First-principles data

compound & space group & case & method & remark & result \\
\hline
dissociation of adsorbed CF into C and F adatoms on Ru(0001) with 3.9 preadsorbed C atoms per nm² & - & surface cell area 1.02 nm² & harmonic transition-state theory on r2SCAN+rVV10//rev-vdW-DF2 & the same calculation in rev-vdW-DF2 missed its lab check on clean surfaces' barriers; the layer rearranges into a higher form than its reference, and a lower one may exist; the search may have missed a lower arrangement of the layer & log10(k_1/s⁻¹), forward step, T = 200 °C -1.3; log10(k_1/s⁻¹), forward step, T = 300 °C 1.2; log10(k_1/s⁻¹), forward step, T = 400 °C 2.9; 300 °C reverse rate constant per site at unit coverages, log10(k/s⁻¹) 2.2 \\
a single Ru adatom on α-cristobalite SiO2(101) with 4.9 Cl per nm² & - & unreacted with the surface & r2SCAN+rVV10 & this method missed its lab check; may include a change of the surface itself; rests on an intact structure that is metastable against reacting with the surface & E_b = E_slab + E_atom − E_slab+atom 0.91 eV \\
a-GaZnO (Ga:Zn = 1:5) & - & Zn atom (bonded to 4 O; 3.06 Å from the defect) at interstitial H (charge +1; as a hydroxyl; nearest metals Zn at 2.6 Å, Zn at 2.6 Å, Zn at 2.7 Å, Zn at 3.1 Å and Ga at 3.4 Å) & LAK on r2SCAN geometries & such values missed their lab check; a learned potential made the glass; includes a lasting rearrangement of the glass & ⁶⁷Zn C_Q 24.0 MHz \\
the gas-phase protolysis SiBr2(OH)2 + H2O → SiBr(OH)3 + HBr & - & - & r2SCAN-D4//ωB97X-D3(BJ) & the same calculation in ωB97M-V missed its lab check on activation energies; part of the path wasn't followed, so the barrier may be higher & activation enthalpy ΔH‡ at 298 K for the singlet pathway from isolated reactants 38.6 kJ mol⁻¹ \\
ferroelectric orthorhombic (Pca2_1) Hf0.5Zr0.5O2(111) sandwiched between short-circuited Rh(111) electrodes & - & 6 cation planes thick, ordered alloy, fcc Rh strained to fit the film, abrupt single-domain model, polarization counted from cubic fluorite, with 1/2 O removed for each outermost cation at its top interface, polarized toward the top interface & r2SCAN+rVV10 & not checked against measurements & electron barrier shift ΔΦ_e at the upper interface (nonstoichiometric minus stoichiometric) -0.29 eV \\
oxidative addition reaction Ir(Me-amd)(CO)2(g) + CH3OH(g) → IrH(Me-amd)(CH3O)(CO)2(g) & - & Me-amd: N,N'-dimethylacetamidinate & r2SCAN-D4//ωB97X-D3(BJ) & the same calculation in ωB97M-V missed its lab check on activation energies & activation enthalpy ΔH‡ at 298 K for the singlet pathway from isolated reactants 121.4 kJ mol⁻¹ \\
an O vacancy with added N near the interface of amorphous La2O3 on amorphous SiO2 & - & 1.8 Å into the amorphous La2O3 from interface 1 & r2SCAN & one site in one model; the defect moves or rebonds away from this site; a lower structure may be missing; not checked against measurements & reaction energy for defect passivation using N2 molecules as source or sink of atoms, Fermi level at the middle of the amorphous La2O3 band gap (exothermic negative) 1.80 eV; passivation reaction energy with NH3 as source and 3/2 H2 as by-product, E_F at mid-gap of amorphous La2O3 (negative if exothermic) 2.79 eV \\
HfCp(NH)Cl2 adsorbed on Hf/N-terminated HfN(100) & - & - & rev-vdW-DF2 & - & maximum C–C bond distance in the adsorbate 1.43 Å; length of the longest Hf-Cl bond within the adsorbed species 2.82 Å; d(Hf–N) in the adsorbate 2.03 Å \\
ZrSiO4 & I41/amd & vacancy of O, charge +1, spin 1/2, about Cs symmetry, nucleus: Zr with 8 O at 2.11 to 2.29 Å, 3.66 Å from the atom with the most spin & DD-PBE0 on HSE06 geometries & this charge is never the stable one; the isotropic part is numerically unsure by about 3 MHz; the isotropic part lacks core polarization & ⁹¹Zr isotropic hyperfine coupling constant -14.9 MHz \\
a-InZnO (In:Zn = 1:1) & - & In atom (bonded to 4 O; 3.49 Å from the defect) at interstitial H (charge -1; as H on metal; nearest metals Zn at 1.7 Å, Zn at 1.7 Å, Zn at 2.1 Å, In at 3.4 Å and Zn at 3.5 Å) & LAK on r2SCAN geometries & such values missed their lab check, which had only other elements; a learned potential made the glass; usually not the lowest form at this charge; includes a lasting rearrangement of the glass & nuclear quadrupole interaction constant C_Q(¹¹⁵In) 395 MHz \\
ZnO(0001) (wurtzite, hydroxylated, 5.6 bridging OH/nm²) & - & surface Zn atom (bonded to 3 O, and to C of the adsorbate; 1.0 Å below the adsorbate-free surface's top heavy atom) beside reacted AlEt3 (split into C4H10Al (on O) and C2H5 (on Zn)), surface concentration Γ = 0.92 nm⁻² & r2SCAN ΔSCF on r2SCAN+rVV10 geometries & its lab check passed, but had no case like this; the slab has an unscreened polarization field; the slab's own field lowers the top's lines by roughly 0.2 eV against the substrate's; other products may be lower & Zn 2p3/2 chemical shift referenced to the substrate's own Zn 2p3/2 line -0.33 eV; initial-state contribution to the substrate-referenced zinc 2p3/2 binding-energy shift -0.08 eV \\
Si-terminated C49-TiSi2(021) slab with O in a subsurface interstitial position & - & axes a < c < b, the most weakly bound atom of an adsorbed layer of 4.9 O atoms/nm² (4 per cell), with the others left on the surface, most stable site up to 2.37 Å deep & r2SCAN+rVV10 on rescaled rev-vdW-DF2 geometries & the same calculation in rev-vdW-DF2 missed its lab check on pure metals; the real surface would probably be partly covered by its own adatoms & ΔE vs. O(ads) 2.06 eV \\
a single Co adatom on Mo(110) with Zn in a quarter of its top layer & - & - & transition-state theory on r2SCAN+rVV10 & not checked against measurements; the added element's arrangement is assumed & hopping rate per path in the easiest direction at 25 °C 40 s⁻¹; hopping rate per path in the easiest direction at 100 °C 5800 s⁻¹; hopping rate per path in the easiest direction at 250 °C 1.7e+06 s⁻¹; hopping rate per path in the easiest direction at 400 °C 4e+07 s⁻¹ \\
hydrolysis of the Ti–O bond in the TiO2 cluster model Ti(OH)3-OTi(OH)3 by H2O in aqueous solution & - & 1 extra explicit H2O, pure water, hydrolysis & B3LYP-D4/C-PCM & this method missed its lab check; the metal has fewer neighbors than in many solids, so may react far more easily than its film; the metal may hold too few waters; ωB97M-V's barriers on metals are below measured ones; forms with a further bridge, which can be much lower, were left out & increase in Gibbs energy at 25 °C across the pair of points setting the barrier in ωB97M-V 51.4 kJ mol⁻¹ \\
bare TiC(100) surface & - & ordered monolayer of the carboxylic acid C9H18O2 (R-COOH → RCOO* + ½ H2, R = octyl), 3.57 × 10¹⁴ molecules/cm², 1 per cell & optB88-vdW on rev-vdW-DF2 geometries & not checked against measurements & ΔE_rxn per molecule (vs uncoated surface + gas, negative if favourable) -2.05 eV \\
Ge,Ce-codoped polar orthorhombic ZrO2 (Pca2₁) with 3.12% Ge and 3.12% Ce on the cation sites & - & unstressed, one Zr30GeCeO64 special quasi-random structure, single-domain, long axis labelled 1, positive 3 along the polarization relative to the fluorite parent phase & r2SCAN & not checked against measurements & elastic constant C44 79 GPa; elastic constant C55 70 GPa; elastic constant C66 106 GPa \\
bixbyite O3Y2 & - & Al_Y-Vac_O, charge +1, spin 1/2, on the Y site with 6 O at a mean 2.28 Å, about C1 symmetry, nucleus: Y with 5 O at 2.20 to 2.39 Å, 4.04 Å from the atom with the most spin & PBEsol on HSE06 geometries & - & ∫(ρ↑ − ρ↓) dV over the atom's Voronoi cell 0.184 electrons \\
B2Ti & P6/mmm & vacancy-assisted Fe migration, substitutional on the Ti site, paired with a Ti vacancy, chemical potentials limited by the elemental phases or spontaneous vacancy formation, competing compounds neglected & RPBE on r2SCAN geometries & the same calculation in r2SCAN missed its lab check; may not be converged with the cell's size; diffusion in real samples may be far faster & diffusion activation energy at the equilibrium vacancy concentration under Ti-rich conditions 9.81 eV; diffusion activation energy at the equilibrium vacancy concentration under B-rich conditions 6.70 eV \\
substrate-free ZrO2 film 6 cation layers thick, cut parallel to the (-111) plane of the monoclinic P21/c crystal & - & with 2 H2O taken up on each face, doped with 1 Ti for Zr per 44 Å² cell, dopants in the middle layers & PBEsol on r2SCAN+rVV10 geometries & not checked against measurements & dopant solution energy (rutile TiO2 consumed, monoclinic ZrO2 formed) 0.346 eV per Ti \\
interstitial Li in amorphous NbN & - & optimized from starting points in the largest free-volume pockets, avg. over sites & r2SCAN & not checked against measurements; a learned potential made the glass & solution energy referenced to bulk Li -0.70 eV \\
the reaction TaBr* → Ta* + Br* on Al-terminated Al3Ta(110) precovered with 6.5 Al per nm² & - & 1.4 nm² cell & harmonic transition-state theory on r2SCAN+rVV10//rev-vdW-DF2 & the same calculation in rev-vdW-DF2 missed its lab check on clean surfaces' barriers; an adsorbed state may be short-lived; the barrier may be too high, as the path starts above the reactants' lowest state; the surface itself rearranges & 300 °C reverse rate constant per site at unit coverages, log10(k/s⁻¹) 10.1 \\
(0001)-oriented β-Si3N4 with 6.0 NH2 and 6.0 NH surface species per nm² & - & band of the Si-N stretch of NH bonded to Ru and Si (one mode per cell) at the reacting site after the step N-H* + RuCp2 → N-Ru(C5H5)* + CpH, cell area 1.5 nm² & HSE06-D3(BJ) & the product may have lower forms & average interatomic distance in the bonds that stretch 1.696 Å \\
carbon-doped oxide (SiCOH) with one CH3 for every three Si (amorphous Si30C10O55H30 model) & - & reaction Si-O + CH3OH → Si-OCH3 + H-O of one molecule with one Si-O bond, for one 1.62 Å Si–O bond chosen for its low-energy transition state, attacked Si coordinated by 4 O, leaving O by 2 Si, Si–O–Si angle 122° & PBE0-D3(BJ) on r2SCAN+rVV10 geometries & the same calculation in r2SCAN+rVV10 missed its lab check on reaction energies; the glass is a bond-switching model & energy of reaction from the separated gas molecule and glass, negative when energetically favored -0.27 eV \\
amorphous In2O3 & - & defect-free & LAK ΔSCF on r2SCAN geometries & such values missed their lab check; a learned potential made the glass & ensemble-mean change over 7 quenched samples in the average O 1s minus In 3d binding-energy separation relative to crystalline In2O3 -0.12 eV; minimum over 7 quenched samples of the change in the average O 1s minus In 3d binding-energy separation relative to crystalline In2O3 -0.15 eV; sample-minus-crystalline In2O3 shift in the mean O 1s − In 3d binding-energy difference, max over 7 quenched samples -0.10 eV; 1σ of Δ⟨E_B(O 1s) − E_B(In 3d)⟩ over 7 quenched samples 0.02 eV \\